Simulation summary

PBE0-D3(BJ) run on gas-phase reaction SnH3(NEtMe) → SnH3 + NEtMe finished: Sn-N distance to the leaving ligand in the reactant = 2.040 Å, total Wiberg-Mayer bond order to the leaving ligand = 0.82, relaxed force constant of the bond that breaks = 255 N/m, Bader charge on the leaving ligand in the reactant = -0.53 e, electronic dissociation energy to unrelaxed fragments = 252 kJ/mol
CCSD(T)//ωB97X-D3(BJ) run on vapor-phase ligand metathesis of Nb(CH3)3Cl2 with BH3 giving NbH(CH3)3Cl and BH2Cl (remark: not checked against measurements) finished: reaction enthalpy at 298 K = 69.9 kJ/mol
rev-vdW-DF2 run on Al(CH3)2F on Al-terminated RuAl(100) with 13.0 F atoms per nm² preadsorbed, surface cell area 1.07 nm² (remark: the layer rearranges into a higher form than its reference, and a lower one may exist; an adsorbed state may be short-lived) finished: net Bader charge on the adsorbate = -0.13 e, work function change on adsorption = -1.10 eV, highest harmonic wavenumber of the adsorbate = 3062 cm-1
RPBE on r2SCAN geometries run on Ta in Im-3m, Sc solute atom at an Ta lattice site, coherent TB on (112),, after in-plane rigid-body translation from the ideal configuration (remark: not checked against measurements; the reference site may not be converged) finished: segregation energy (on the site nearest the fault plane, negative if bound) = -0.161 eV
PBEsol on rescaled r2SCAN geometries run on TiSi2 in Fddd, free-standing 0.47 nm diameter [100] nanowire, with a the shortest axis and c the longest, 6 atoms per repeat, as Ti2Si4 (remark: this method missed its lab check on elements' work functions; partly reconstructed from the ideal cut) finished: work function = 3.95 eV
r2SCAN+rVV10 run on zero-bias MIM junction of FE Hf0.5Zr0.5O2(111) (Pca2_1) with Ru(0001) on both sides, 6 cation planes thick, ordered alloy, hcp Ru strained to fit the film, abrupt single-domain model, polarization counted from cubic fluorite, with W in place of all the outermost cations and 1 O added for each outermost cation at its top interface, at the top electrode (remark: this method missed its lab check; includes any change in the interface's bonding) finished: change in the electron barrier on polarization switching (pointing away from the electrode minus toward it) = 0.39 eV, change in the electron barrier on polarization switching (pointing away from the electrode minus toward it, scaled to a thick film) = 0.41 eV, effective screening length = 0.057 Å
transition-state theory on optB88-vdW//r2SCAN+rVV10 run on bare ruthenium(0001), reaction Hf(NMe2)4 → C8H23HfN4* + H* (by C-H scission; Hf(NMe2)4 = tetrakis(dimethylamido)hafnium) at a full inhibitor layer of benzotriazole (bound by benzotriazole → C6H5N3*; 1.9 per nm²), less one molecule per cell,, surface cell area 1.57 nm², p = 10 Pa (remark: not checked against measurements; with estimated vibrations) finished: Arrhenius activation energy of the reaction from the adsorbed state (250 °C) = 0.45 eV, log10 of the rate constant of the reaction from the adsorbed state in s⁻¹ (250 °C) = 8.8, log10 of the reverse rate constant in s⁻¹ (250 °C) = 6.1, log10 of the reaction probability per collision (250 °C) = 0.0
PBEsol run on rutile-phase TiO2 with 3 substitutional Te on the Ti sublattice per 8-formula-unit supercell, disorder modeled by one unstressed quasirandom cell, C2 space group, ideal rutile frame with b ≥ a (remark: not checked against measurements; undoped rutile TiO2 comes out much too soft; includes local shifts around the defects) finished: mean polar displacement of Ti along a = 0.172 Å, mean polar displacement of Ti along b = 0.172 Å, mean polar displacement of Ti along c = 0.000 Å
DD-r2SCAN + one-dimensional multiphonon theory with HSE06 coupling run on alpha-Al2O3 in R-3c, Rh on Al's site, net spin 1 μB at charge -3 and 0 μB at charge -4 (remark: one charge is never the lowest (negative U); an unsure charge correction; the repulsion is overstated; depends on where the coupling is taken; such values missed their lab check badly, and real capture can be far faster) finished: direct multiphonon capture cross-section at 300 K (electron capture at charge -3) = 2e-20 cm²
r2SCAN+rVV10 run on 5-monolayer MoS2 film with AbA CaC AbA CaC AbA stacking order, stacking listed bottom to top, anions in uppercase (remark: not checked against measurements) finished: mean electrostatic potential at layer 5's atoms minus layer 4's (from the bottom) = -61.6 mV, electron transfer upward from layer 4 to layer 5 = 1.81 ×10¹² cm⁻²
r2SCAN+rVV10 run on a 4-atom Pd cluster on bare GaN(10-10), lowest form found, unreacted with the surface (remark: this method missed its lab check) finished: binding energy per atom against isolated adatoms (positive if bound) = 0.43 eV, energy to detach one atom as an isolated adatom = 0.70 eV, binding energy per atom against free atoms (positive if bound) = 3.38 eV, energy to split into adsorbed clusters of 2 and 2 atoms = 0.97 eV
r2SCAN+rVV10 run on ZrO2:Sc (18.8 cat%) in the monoclinic P21/c phase with compensating V_O on 4.69% of sites, fully relaxed, single Zr26Sc6O61 SQS (remark: not checked against measurements) finished: shortest edge of the pseudocubic cell = 5.153 Å, middle edge of the pseudocubic cell = 5.187 Å, longest edge of the pseudocubic cell = 5.289 Å